Computed values

Crystal; Space group; Case; Method; min. optical phonon freq. at Γ (imag. as negative) [cm⁻¹]
wurtzite GaAs; P63mc; +3% biaxial strain in the (11-20) plane, other dimensions held; r²SCAN; 64.30